First-principles data

GaInS2Se(010) slab (space group Cm), 5.7 Å film
functional: DFT-LDA
ionization potential (IP): 5.93 eV

Ni-Ga compound Ni3Ga7 (space group Im-3m), neutral gallium vacancy (V_{Ga}) (7-fold site), 40-atom cell, Ga-rich
functional: SOGGA
remark: doubtful: it includes the strain energy of another functional's geometry
E_f: 2.29 eV

Y4NiPd2PtAs4 (space group Pm)
functional: MACE-MPA-0 (machine-learned potential)
E_f: -1.15 eV/atom

Cu-Sn compound Cu3Sn (space group P6_3/mmc), substitutional molybdenum on the tin site (Mo_{Sn}), 1 in 6
functional: HSE06 hybrid DFT
energy of substitution: 3.10 eV

manganese hafnium antimonide MnHfSb2 (space group P-3m1), (10-10)-oriented surface, 10.3 Å film
functional: PBEsol+DMFT
computed bandgap energy: 0.00 eV

Sr-Pt-Ni-Ga compound SrPtNiGa2 (space group P4/nmm), neutral strontium interstitial (Sr_{i}), 30-atom cell, from the pure elements
functional: HSE06 hybrid DFT
remark: doubtful: it includes the strain energy of another functional's geometry
E_f: 3.65 eV

Ge2Lu2O7(110) slab (space group C2/m), 5.4 Å film
functional: vdW-DF2
conduction band minimum below the vacuum level: 3.77 eV

yttrium iron carbide Y2FeC2 (space group C2/m), (001)-oriented surface, 5.6 Å film
functional: DFT (PBEsol)
density of states within about 0.2 eV of the Fermi energy: 0.864 states/eV per atom
electron spin polarization in an energy window around E_F: 2.76 %
maximum local spin moment: 0.807 μ_B

As2In4PSb (space group P1), substitutional tellurium on the phosphorus site (Te_{P}), 1 in 4
functional: DFT (PBEsol)
computed energy of the lowest unoccupied state relative to the highest occupied state: 0.000 eV

Al4Ga2N3P3 (space group P3m1), substitutional tin on the gallium site (Sn_{Ga}) (4-fold site), 1 in 8
functional: MACE-MPA-0+D3(BJ) (machine-learned potential)
energy of substitution: 1.37 eV

Nb-Mo compound NbMo5 (space group C2/m), (010)-oriented surface, 8.9 Å film
functional: HSE03
remark: doubtful: it includes the strain energy of another functional's geometry
specific surface energy: 3.07 J/m2

cadmium mercury zinc sulfide Cd3Hg2Zn2S7 (space group R3m), substitutional phosphorus on the sulfur site (P_{S}) (next to 3 Cd and 1 Hg), 14.3% P
functional: DFT-LDA
remark: doubtful
total spin moment per cell: 0.100 μ_B
maximum local spin moment: 0.076 μ_B

Sc-Zn-Ga compound Sc3Zn2Ga (space group P-3m1), neutral antisite zinc on the gallium sublattice (Zn_{Ga}), 36-atom cell
functional: HSE06 hybrid DFT
density of states within about 0.4 eV of the Fermi energy: 0.503 states/eV per atom

tantalum molybdenum aluminum nitride Ta2MoAlN2 (space group P4/nmm), neutral nitrogen vacancy (V_{N}) (next to 1 Al and 5 Ta), 48-atom cell, from the pure elements
functional: r²SCAN+D3(BJ)
remark: doubtful
E_f: 2.25 eV

Ca2AgTeO6 (space group P1)
functional: HSE03
density of states within about 0.4 eV of the Fermi energy: 0.235 states/eV per atom

YHfIr2 (space group P4/mmm), (110) surface, 4.5 Å film
functional: DFT (PBEsol)
work function: 3.73 eV

Mg-La-Pd compound Mg2LaPd (space group Cmcm), substitutional aluminum on the magnesium site (Al_{Mg}), 1 in 12
functional: r2SCAN meta-GGA
lattice constant a: 4.368 Å
cell parameter along the b axis: 10.44 Å
unit cell dimension c: 8.242 Å
⟨d⟩ from the doped site to its 12 NNs: 3.165 Å
ΔV_atom/V_atom: -1.194 %

Ti-Pt-Au compound TiPtAu7 (space group Imm2)
functional: r²SCAN+SOC
remark: doubtful: it includes the strain energy of another functional's geometry
excess enthalpy over a mechanical mixture of I4/mmm TiPt8 and I4/mmm TiAu8: 15.13 meV per atom

TaNi4P2 (space group P42/mnm), (001) surface, 3.5 Å film
functional: PBEsol+DMFT
long-time d-shell moment in the paramagnet (maximum over sites): 0.118 μ_B
instantaneous d-shell moment (maximum over sites): 0.999 μ_B
m*/m_band: 1.476

indium gallium sulfide InGaS2 (space group P2_1/m), (010)-oriented surface, 11.0 Å film
functional: rVV10
remark: doubtful: it includes the strain energy of another functional's geometry
specific surface energy: 0.33 J/m2

Li-Nb-Rh-In compound LiNbRhIn (space group F-43m)
functional: DFT (PBEsol)
bulk modulus K: 153 GPa

Ca-Hf-Ir compound Ca2HfIr3 (space group P6_3/mmc)
functional: r2SCAN meta-GGA
lattice constant a: 5.709 Å
unit cell dimension c: 8.159 Å

sodium platinum telluride Na2PtTe2 (space group Cmc2_1), neutral sodium vacancy (V_{Na}) (7-fold site), 30-atom cell
functional: HSE06 hybrid DFT
computed maximum bandgap in the neighbourhood of the Fermi energy: 1.302 eV
computed energy of the lowest unoccupied state relative to the highest occupied state: 0.000 eV

vanadium manganese gallium carbide V3MnGa2C2 (space group P3m1)
functional: DFT (PBEsol)
density of states within about 0.4 eV of the Fermi energy: 0.651 states/eV per atom
electron spin polarization in an energy window around E_F: 8.43 %
maximum local spin moment: 1.492 μ_B